Calculated properties

1. Rb2PbF6 [P-3m1]: DFT-r2SCAN Pb–F nearest-neighbor distance 2.08 Å, Rb–F nearest-neighbor distance 2.90 Å
2. AgIn2S4 [Fd-3m]: DFT-r2SCAN Ag–S nearest-neighbor distance 2.48 Å, In–S nearest-neighbor distance 2.62 Å
3. MgGa2Al6 [C2/m]: DFT-r2SCAN shortest Al–Al bond length 2.79 Å, Ga–Al nearest-neighbor distance 2.81 Å, Mg–Ga nearest-neighbor distance 2.84 Å
4. Ba8Pd3Cu [R-3m]: r²SCAN+rVV10 Ba–Pd nearest-neighbor distance 3.14 Å, Ba–Cu nearest-neighbor distance 3.21 Å
5. LaPd2Si2 [I4/mmm]: DFT-r2SCAN shortest Si–Si bond length 2.41 Å, Pd–Si nearest-neighbor distance 2.50 Å, La–Si nearest-neighbor distance 3.27 Å
6. NaBi(CO3)2 [C2/c]: DFT-r2SCAN C–O nearest-neighbor distance 1.28 Å, Bi–O nearest-neighbor distance 2.30 Å, Na–O nearest-neighbor distance 2.38 Å
7. RhRuO4 [Cmmm]: DFT-r2SCAN Ru–O nearest-neighbor distance 1.90 Å, Rh–O nearest-neighbor distance 1.98 Å
8. LaPt2Si2 [P4/nmm]: DFT-r2SCAN Pt–Si nearest-neighbor distance 2.46 Å, La–Si nearest-neighbor distance 3.22 Å